Simulation summary

Within r2SCAN on r2SCAN+rVV10 geometries, a free-standing (010) film of 5 cation layers cut from monoclinic (P21/c) ZrO2 (bare) (remark: not checked against measurements; it may have no barrier to the lower form; only metastable) is found to have a surface energy per unit area (mean of both faces) of 1.74 J/m², an energy difference E − Em (m: bulk monoclinic P21/c phase) of 580.9 meV per cation and a vacuum-level difference ΔE_vac between the two sides (absolute value) of 0.16 eV. Within ωB97X-D3(BJ), the post-reaction complex for the gas-phase ligand metathesis NbF5 + AlCl3 → NbClF4 + AlCl2F (multiplicity: singlet) is found to have a ΔS with respect to the free reactants at 298 K and 1 bar of -169.0 J/(mol K), a bond length d_F–Al of the additional bond between the two reacting species of 1.79 Å, a F-Al MBO (additional reactant–reactant bond) of 0.64 and a q_Hirshfeld (first reactant fragment) of 0.01 e. The reaction GaCl3(g) + H* → GaCl2* + HCl(g) (exchange with a surface group; the two bonds swap partners) at a surface Ge atom next to Si on H-covered Si(001)-2×1 (2.36 nm² cell) was studied in r2SCAN+rVV10 (remark: not checked against measurements), where its Ea from the adsorbed state equals 1.09 eV, its ΔETS with reactants at infinite separation as reference equals 0.37 eV, its Ea,rev (from adsorbed products) equals 0.72 eV and its Ea,overall incl. desorption (largest energy increase from any state to a later one) equals 1.09 eV. Within r2SCAN+rVV10, Hf-substitutional S in freestanding ML 1T-HfS2 (remark: one charge is never the lowest in HSE06 (negative U); such values missed their lab check) is found to have a (0/1-) acceptor level above the valence band of 1.52 eV, a (0/1-) acceptor level below the conduction band of 0.10 eV, a vacuum-referenced (0/-1) charge transition level of -5.18 eV, a (1-/2-) double acceptor level above the valence band of 1.60 eV, a (1-/2-) double acceptor level below the conduction band of 0.03 eV and a vacuum-referenced (-1/-2) charge transition level of -5.11 eV.